compound, space group, case, theory, remark, result
bare Ti(0001) surface, -, "ordered monolayer of the amine C8H19N (R-NH2 → RNH2*, R = octyl), 4.49 molecules per nm², 1 per cell", BEEF-vdW on rev-vdW-DF2 geometries, "not checked against measurements; r2SCAN+rVV10's magnetism here may be an artefact; without spin, though the layer may be magnetic", "per-molecule reaction energy ΔEr (from the uncoated surface and gaseous reactant, ΔEr < 0 favorable) -1.38 eV"
4H-SiC, P63mc, "vanadium (V, which isn't a vacancy) on Si's site next to a vacancy of Si, on the hexagonal site of Si and the quasi-cubic site of Si, net spin 0 μB at charge +1 and 1 μB at charge 0, in a metastable form at charge +1", HISS, the same atoms are lower as another defect; the spin is unsure; may be a broken-symmetry spin state; this method missed its lab check, ε(+/0) − Ev 0.11 eV; donor ionization energy (+/0) 3.57 eV
bare Ni(111) surface, -, "ordered monolayer of the phosphonic acid C7H9O3P (R-PO(OH)2 → RPO3H* + ½ H2, R = benzyl), 4.81 molecules per nm², 2 per cell", rev-vdW-DF2, this kind of calculation missed its lab check; such tilts were far too large, mean θ_tilt (tail axis to surface normal) 20 degrees
"elementary step CoH(PF3)4* → Co(PF3)4* + H* on CoSi(100) (Co/Si termination, I precoverage 3.8 nm⁻²)", -, 1.56 nm² cell, rev-vdW-DF2, this method missed its lab check on clean surfaces' barriers; the search may have missed a lower arrangement of the layer, forward activation barrier from the adsorbed reactant 0.79 eV
"H/ZrN(100) (single adatom, bare surface)", -, -, transition-state theory on RPBE with r2SCAN+rVV10's prefactor, the same calculation in r2SCAN+rVV10 missed its lab check on barriers; the program warned about an electronic state, hopping rate per path in the easiest direction at 25 °C 3.6e+07 s⁻¹; hopping rate per path in the easiest direction at 100 °C 4.3e+08 s⁻¹; hopping rate per path in the easiest direction at 250 °C 7.1e+09 s⁻¹; hopping rate per path in the easiest direction at 400 °C 3.4e+10 s⁻¹
"hydroxylated α-cristobalite SiO2(101) (4.9 OH/nm², single silanols)", -, "etch step (*O)3Si(CH3) + H2O(g) → (*O)2Si(CH3)(OH) + *OH (H2O breaking the Si-O back bond), 1.63 nm² cell", RPBE//r2SCAN+rVV10, r2SCAN+rVV10 missed its lab check on barriers, barrier height ΔE‡ above the adsorbed pre-reaction complex 2.27 eV
amorphous Ga-Zn oxide (Ga:Zn = 1:5), -, "Zn atom (bonded to 4 O; 2.97 Å from the defect) at interstitial H (charge -1; as a hydroxyl; nearest metals Zn at 2.3 Å, Zn at 2.3 Å, Ga at 2.4 Å, Zn at 2.4 Å and Zn at 2.6 Å)", r²SCAN, "not checked against measurements; a learned potential made the glass; it may ionize in a larger cell; metals trap two of the electrons, and in HSE06 such forms are almost never as stable as charge +1; without the cell's charged background, about 0.2 eV higher per unit of positive charge; with the core hole its sign may differ", initial-state Zn 1s binding energy relative to the average for zinc in the defect-free film 0.23 eV; initial-state ΔBE(Zn 1s) vs. the same atom without the defect 0.03 eV
Ir, Fm-3m, "free-standing 3.11 nm thick (111) film, 14 atomic layers, with 7.8 N atoms/nm² adsorbed in an ordered layer on the top face, 300 K, current along [10-1]", RPBE on rescaled r2SCAN geometries, not checked against measurements, Sharvin conductance per width GSh/W at a Fermi-level offset of -0.2 eV 58.3 G₀/nm; Sharvin conductance per width GSh/W at a Fermi-level offset of -0.1 eV 59.2 G₀/nm; Sharvin conductance per width GSh/W at a Fermi-level offset of +0.1 eV 57.0 G₀/nm; Sharvin conductance per width GSh/W at a Fermi-level offset of +0.2 eV 56.8 G₀/nm
amorphous ternary oxide containing indium and gallium in a mole ratio of 3 to 1, -, "O atom (bonded to 2 In and 1 Ga; 2.98 Å from the defect) at an O vacancy (charge +2; the missing O was bonded to 3 In; nearest metals In at 2.4 Å, In at 2.6 Å, In at 2.8 Å, In at 2.8 Å and Ga at 2.9 Å)", r²SCAN, "not checked against measurements; a learned potential made the glass; without the cell's charged background, about 0.2 eV higher per unit of positive charge; with the core hole its sign may differ", initial-state O 1s binding energy relative to the average for oxygen in the defect-free film 0.29 eV; initial-state ΔBE(O 1s) vs. the same atom without the defect 0.19 eV
reaction Al(CH3)3* → Al(CH3)2* + CH3* on Al-terminated γ-TiAl(110) precovered with 8.8 Cl per nm², -, 1.37 nm² cell, harmonic transition-state theory on optB88-vdW//rev-vdW-DF2, the same calculation in rev-vdW-DF2 missed its lab check on clean surfaces' barriers; the surface itself rearranges; the layer rearranges into a lower form than its reference; an adsorbed state may be short-lived; the layer has a lower arrangement that the search missed; counts from the reactant's rearranged layer; the search may have missed a lower arrangement of the layer; may include a further rebuilding of the surface; the layer is metastable, base-10 logarithm of the forward reaction rate constant in s⁻¹ at 200 °C 7.9; base-10 logarithm of the forward reaction rate constant in s⁻¹ at 300 °C 8.7; base-10 logarithm of the forward reaction rate constant in s⁻¹ at 400 °C 9.4
amorphous ternary oxide containing gallium and zinc in a mole ratio of 2 to 1, -, "48 Ga atoms, defect-free, quenched sample 8", HSE06 on r2SCAN geometries, such values missed their lab check; a learned potential made the glass, average magnitude of the ⁷¹Ga quadrupole coupling constant C_Q over all Ga atoms 15.6 MHz; average absolute nuclear quadrupole coupling constant (C_Q) of ⁷¹Ga for the 38 sites with 4-fold oxygen coordination 16.3 MHz; average absolute nuclear quadrupole coupling constant (C_Q) of ⁷¹Ga for the 10 sites with 5-fold oxygen coordination 12.9 MHz
(110) facet of MgF2, -, "ligand transfer F* + SOCl2 → Cl* + SOFCl, which hands Cl to a top Mg atom (originally bonded to 5 F), 1.58 nm² cell", ωB97M-V//r2SCAN+rVV10, r2SCAN+rVV10 missed its lab check on barriers; a lower path may exist; the product has a lower form, "maximum energy climb along the path through desorption, from any state to a later one 2.11 eV"
zinc-blende ZnSe, #216, "Ti at the Zn position, in its lowest form at each charge", HSE, not checked against measurements, "Ω_rel for q = +2 with EF at the valence-band maximum 14.3 Å³; relaxation volume at charge +2, Fermi level at the bottom of the conduction band 37.5 Å³; formation energy shift per percent of tensile biaxial (001) strain, q = +2, at EF = EV -47 meV/%; dE_f/dε (uniaxial stress ∥ [110], tensile ε > 0, q = +2, EF = E_VBM) -24 meV/%"
AlH(CH3)(ads) → Al(CH3)(ads) + H(ads) on Al/Cu-terminated η2-CuAl(001) in the b < c < a axis setting, -, -, harmonic transition-state theory on rev-vdW-DF2, this method missed its lab check on barriers, "base-10 logarithm of the forward reaction rate constant in s⁻¹ at 200 °C 5.1; base-10 logarithm of the forward reaction rate constant in s⁻¹ at 300 °C 6.6; base-10 logarithm of the forward reaction rate constant in s⁻¹ at 400 °C 7.7; log10 kb (s⁻¹ per site, unit coverages) at 300 °C 9.2"
single interstitial Co atom in a-ZrO2, -, "charge +1, Fermi level at mid-gap, mean over cells' lowest sites", DD-PBE0 on r2SCAN geometries, not checked against measurements; a learned potential made the glass, solution energy referenced to the isolated Co atom -3.67 eV
amorphous ternary oxide containing gallium and zinc in a mole ratio of 5 to 1, -, "Ga atom (bonded to 4 O at 1.81 to 1.86 Å) (the 2nd highest in coupling of 3 such), defect-free, quenched sample 8", HSE06 on r2SCAN geometries, such values missed their lab check; a learned potential made the glass, ⁷¹Ga NMR quadrupolar coupling parameter C_Q 10.5 MHz
corundum (alumina), -, "pair made of Ga at the Al position and Zr at the Al position, charge 0, spin 1/2, about C1 symmetry, nucleus: O with 3 Al at 1.80 to 1.96 Å and 1 Zr at 2.07 Å, 2.07 Å from the atom with the most spin", HSE, this charge is never the stable one, smallest-magnitude principal value of the ¹⁷O hyperfine tensor 5.57 MHz; ¹⁷O A-tensor eigenvalue of intermediate magnitude 5.78 MHz; ¹⁷O A-tensor eigenvalue of largest magnitude -12.9 MHz; core correction A1c to the ¹⁷O Fermi-contact hyperfine coupling 3.24 MHz
a-Ga2O3, -, "O atom (bonded to 3 Ga; 2.45 Å from the defect) (the higher in coupling of 2 such) at an O vacancy holding one H (charge -1; as H on metal; the missing O was bonded to 3 Ga; nearest metals Ga at 1.7 Å, Ga at 1.9 Å, Ga at 2.1 Å, Ga at 3.1 Å and Ga at 3.3 Å)", LAK on r2SCAN geometries, such values missed their lab check; a learned potential made the glass; metals trap two of the electrons; includes a lasting rearrangement of the glass, ¹⁷O C_Q 5.17 MHz
free-standing (001) slab of monoclinic (P21/c) ZrO2 with 6 cation layers, -, "2×1 cell, bare, doped with 2 Sm for Zr and 1 O vacancy per 54 Å² cell, dopants in the second cation layer", one-shot HSE06 on r2SCAN+rVV10 orbitals and geometries, not checked against measurements; includes a lasting rearrangement of the host, ΔE_sol for host + bixbyite Sm2O3 → Sm-doped host + monoclinic ZrO2 -0.199 eV per Sm
tetragonal strontium titanate, -, "Pt at the Ti position, charge -1, spin 1/2, about C1 symmetry, nucleus: O with 1 Ti at 1.79 Å, 1 Pt at 2.17 Å and 3 Sr at 2.54 to 2.77 Å, 2.17 Å from the atom with the most spin", r2SCAN on HSE06 geometries, some of the distortion may be the host's own; in a test radical the isotropic part was over 25% off the all-electron value, isotropic ¹⁷O hyperfine constant A_iso -130 MHz; electron–nuclear dipolar coupling constant T for ¹⁷O (A∥ = A_iso + 2T) -16.6 MHz
gas-phase dissociation PMe2(tBu) → PMe2 + tBu, -, -, ωB97M-V//ωB97X-D3(BJ), not checked against measurements, dissociation energy at 0 K 2.82 eV
third intermediate in the aqueous cleavage of the Si-O bond of SiF3-OTi(OH)3 (a cluster model of a silicate of Ti) by water (helped by H3PO4), -, "3 further explicit waters, etchant at 1 mol/L, associative path; at this point: adduct", ωB97M-V/SMD//B3LYP-D4, -, WBI(Si–O_leaving) 0.56; IAO atomic charge at the Si centre 1.94 e; q_IAO(leaving O) -0.75 e
HBr on GaN(10-10) capped by one F per surface Ga and one H per surface N, -, "coverage 1.01 per nm², intact", ωB97M-V//r2SCAN+rVV10, not checked against measurements, adsorption energy (negative if bound) -0.48 eV
"zinc-blende-type GaN alloyed with Be and Zr at cation fractions of 4.17% and 4.17%, respectively", -, "stress-free, one quasi-random Ga44Be2Zr2N48 cell", r2SCAN+rVV10, not checked against measurements, cell parameter a 4.492 Å